Calculated properties

Si dangling bond (backed by three N) with added Cl near the interface of SiO2 on Si3N4, 2.0 angstroms inside the Si3N4 (amorphous) from interface 1 by HSE06 (remark: one site in one model; shallow levels aren't counted; a lower structure may be missing) => stable charge state q for any E_F in the a-Si3N4 gap 0.00 e